Computed values

HSE predicts that a random alloy of Ba0.65Ca0.35WO4 in C2/c has a computed band gap of 6.1 eV.

r²SCAN+rVV10 gives monoclinic Ag$_2$HgSnTeSe$_3$ in No. 8 a computed band gap of 0.0 eV.

r²SCAN+rVV10 predicts that orthorhombic intermetallic TiCuBi in No. 51 has a computed band gap of 0.0 eV.

HSE predicts that a disordered solid solution of GeSeS in No. 43 has a computed band gap of 2.8 eV.

r²SCAN+rVV10 gives BaBi2F12 in P1 a computed band gap of 3.2 eV.

r²SCAN gives beta-BaB$_4$O$_7$ a computed band gap of 7.2 eV.

HSE predicts that a disordered solid solution of V$_{2.25}$Cr$_{0.75}$S$_4$ in No. 12 has a computed band gap of 0.8 eV.

r²SCAN gives tetragonal intermetallic SrMg$_4$Ag$_2$ in No. 136 a computed band gap of 0.0 eV.

r²SCAN+rVV10 gives hexagonal intermetallic Ba$_2$RhCu in No. 194 a computed band gap of 0.0 eV.

HSE gives a disordered solid solution of AgGa$_{0.633}$In$_{0.367}$O$_2$ in No. 166 a computed band gap of 1.8 eV.

HSE predicts that a disordered solid solution of MoSTe in No. 194 has a computed band gap of 1.3 eV.

HSE gives a disordered solid solution of Hf$_{0.25}$Zr$_{0.75}$SiO$_4$ in No. 141 a computed band gap of 6.6 eV.

HSE predicts that a disordered solid solution of InGaP (24.6% In) in No. 216 has a computed band gap of 2.3 eV.

r²SCAN predicts that Zr4Al3C6 in P63/mmc has a computed band gap of 0.0 eV.

r²SCAN+rVV10 gives Hg3GeO4 in P1 a computed band gap of 2.1 eV.

r²SCAN predicts that orthorhombic Sc$_2$SbSe in No. 59 has a computed band gap of 0.0 eV.

HSE gives a disordered solid solution of Sr$_2$V$_{0.733}$Rh$_{0.267}$O$_4$ in No. 139 a computed band gap of 1.5 eV.

r²SCAN+rVV10 predicts that orthorhombic yttrium telluride YTe$_3$ in No. 63 has a computed band gap of 0.0 eV.

r²SCAN predicts that monoclinic barium strontium oxide BaSr$_5$O$_6$ in No. 12 has a computed band gap of 3.4 eV.

HSE predicts that a disordered solid solution of Ga$_{0.633}$B$_{0.367}$N in No. 186 (remark: The cell didn't keep the structure that is given, since its atoms lie 0.28 Å (rms) from their sites, so its values are those of a distorted form) has a computed band gap of 3.9 eV.

r²SCAN predicts that orthorhombic intermetallic ScPtZn in No. 63 has a computed band gap of 0.0 eV.

HSE predicts that a disordered solid solution of Ti$_{0.641}$Zr$_{0.359}$S$_2$ in No. 164 has a computed band gap of 1.1 eV.

HSE gives a disordered solid solution of Zn$_{0.25}$Fe$_{0.75}$Cr$_2$O$_4$ in No. 227 a computed band gap of 2.7 eV.

HSE gives a disordered solid solution of Sc$_{0.625}$Bi$_{0.375}$VO$_4$ in No. 141 a computed band gap of 3.7 eV.

r²SCAN gives NaCl-type TbP (remark: 4f levels left out) a computed band gap of 0.0 eV.

HSE predicts that a disordered solid solution of AgIn(Se$_{0.375}$S$_{0.625}$)$_2$ in No. 122 has a computed band gap of 1.3 eV.

HSE predicts that a disordered solid solution of Nb$_{0.75}$Ta$_{0.25}$S$_2$ in No. 194 has a computed band gap of 0.5 eV.

r²SCAN predicts that tetragonal GdB$_2$C$_2$ in No. 127 has a computed band gap of 0.0 eV.

HSE predicts that a random alloy of CdSe0.25Te0.75 in P63mc has a computed band gap of 1.5 eV.

HSE gives a random alloy of Ti0.897Zr0.103S2 in P-3m1 a computed band gap of 0.8 eV.

r²SCAN+rVV10 gives trigonal intermetallic NiPtBi in No. 164 a computed band gap of 0.0 eV.

r²SCAN+U+rVV10 gives monoclinic CrI$_2$Cl in No. 12 a computed band gap of 1.1 eV.